Calculated properties

Calculations on PdAgF₅ in Immm, No. 71 with DFT-r2SCAN yield a states at the Fermi level of 0.25 per eV per atom.

With DFT-r2SCAN, we obtain for ZnIrRhTi in F4̄3m, No. 216 a states at the Fermi level of 0.092 per eV per atom.

Calculations on Sn₃ZnIr₂Ba₂ in Cm, No. 8 with DFT-r2SCAN yield a states at the Fermi level of 0.43 per eV per atom.

With DFT-r2SCAN, we obtain for Ga₂Sr in Imma, No. 74 a states at the Fermi level of 0.16 per eV per atom.

With DFT-r2SCAN, we obtain for BiInCu in F4̄3m, No. 216 a states at the Fermi level of 0.43 per eV per atom.

Calculations on Ru₄TiZr₅ in P4/mmm, No. 123 with DFT-r2SCAN yield a states at the Fermi level of 0.43 per eV per atom.

Calculations on Hf3NbRu2 in P4/mmm with DFT-r2SCAN yield a states at the Fermi level of 0.63 per eV per atom.

With DFT-r2SCAN, we obtain for BiRhMg₃ in Pm, No. 6 a states at the Fermi level of 0.32 per eV per atom.